First-principles data

HSE06 gives Si3C [Imm2] (-4.5% equibiaxial strain in (001), other strain components zero) a calculated energy band gap of 0.00 eV.
PBEsol gives RhCsTe2 [R-3m] (remark: doubtful) an average electronic part of the relative permittivity of 17.11 and a n_avg (long-wavelength limit, mean over directions) of 4.136.